{"formula": "ZrHf3TaCo", "sg": "Imm2", "xc": "DFT-PBEsol", "magnetization M [μ_B/atom]": 0.00}